DFT-HSE06 predicts that H interstitial in a stack of monoclinic HfO₂(010) between two TiN(001) electrodes (9.4×10¹³ defects/cm² in monoclinic HfO₂, 10.4 Å from the electrode's outermost atomic layer at interface 2) (remark: one site in one model; only one void was searched; not checked against measurements) has a formation energy at the electrode's Fermi level (against H2 molecules) of 0.80 eV.

LAK gives F on O's site in a stack of orthorhombic Hf0.5Zr0.5O2 between W(001) electrodes (9.0 Å from the electrode's outer plane at interface 2, in the orthorhombic Hf0.5Zr0.5O2, at a site bonded to 1 Hf + 2 Zr, 7.5×10¹³ per cm²) (remark: one site in one model; not checked against measurements) a formation energy at the electrode's Fermi level (against F2 molecules and O2 molecules) of 0.15 eV.